Computed values

Crystal	Space group	Case	Method	Result
ordered Mg0.625Cd0.375S	P222	+0.5% axial strain in the [100] direction	DFT (PBEsol)	longest distance from S to its first shell of neighbours 2.525 Å; mean transverse strain -0.208 %
Mg3Se2S	Cmc21	-	DFT (PBEsol)	longest distance from S to its first shell of neighbours 2.455 Å